DFT results

| formula | system | functional | remark | vacuum work function [eV] |
|---|---|---|---|---|
| ordered NiSe0.5Te0.5 | freestanding sheet, uniaxial strain of +1.2% parallel to the shortest primitive vector | PBEsol | doubtful | 4.91 |
| MoReS4 | freestanding sheet, under an in-plane biaxial strain of +1% | WC | - | 4.49 |
| InCr2FeO4Br4 | freestanding sheet | PBE | not the ground state | 5.66 |
| SnSiTe | freestanding sheet | HSE06 | doubtful: this k-mesh is coarse for a metal | 5.00 |
| TiVS4 | freestanding sheet, keeping the HfVS4 lattice | PBEsol | - | 5.88 |
| ReSTe | sheet | PBE | doubtful | 3.82 |
| LiGaTe2 | freestanding sheet, keeping the InGaTe2 lattice | PBE+SOC | doubtful | 5.92 |
| ZrSnTe4 | freestanding sheet | WC | - | 5.22 |
| SnTe2 | freestanding sheet | MS2 | - | 5.24 |
| TaSe2 | sheet | r2SCAN | - | 4.76 |
| CoWS2Br2 | sheet | revPBE | doubtful | 4.77 |
| ReSSe | freestanding sheet, keeping the WSSe lattice | LDA | - | 4.85 |
| MnFeBr4 | sheet, +4% uniaxial strain in its plane, at right angles to a shortest lattice vector, other dimensions held | LDA | - | 5.59 |
| HfTaSe4 | freestanding sheet | PBEsol+SOC | - | 4.87 |
| WNbS2Te2 | sheet | PBEsol | doubtful | 4.85 |
| WS2 | sheet, +2% biaxial strain in its plane | rev-vdW-DF2 | - | 5.89 |
| FeScO2Cl2 | sheet | PBEsol | not the ground state; doubtful | 6.60 |
| TiSnS2Se2 | freestanding sheet, under an in-plane biaxial strain of +0.5% | LDA | - | 6.11 |
| SnMoS4 | freestanding sheet | PBEsol | - | 5.95 |
| NbSe2 | freestanding sheet | PBE | - | 5.54 |
| WTe2 | freestanding sheet, in-plane uniaxial ε = +3%, ⊥ shortest lattice translation | PBEsol | - | 4.38 |
| ordered TiS0.5SeTe0.5 | freestanding sheet | optB86b-vdW | doubtful | 5.39 |
| HfPtS2Te2 | freestanding sheet, uniaxial Δa/a_0 = +1.5% at fixed transverse dimensions, with a the shortest lattice vector | PBEsol | - | 4.68 |
| ordered CuSe0.5Te0.5 | freestanding sheet | PBEsol | doubtful | 5.55 |